Computed values

1. cubic Fe<sub>3</sub>Al (100)/cubic Cu (100): r2SCAN+rVV10 work of separation (WoS) 3.22 J m-2, minimum atom–atom distance between film and substrate 2.37 Å, Φ(Fe<sub>3</sub>Al) − Φ(Cu) -0.475 eV
2. cubic Pt (111)/hexagonal Ti<sub>5</sub>Si<sub>3</sub> (0001): r2SCAN+rVV10 work of separation (WoS) 5.68 J m-2, minimum atom–atom distance between film and substrate 2.42 Å, Φ(Pt) − Φ(Ti<sub>5</sub>Si<sub>3</sub>) 2.57 eV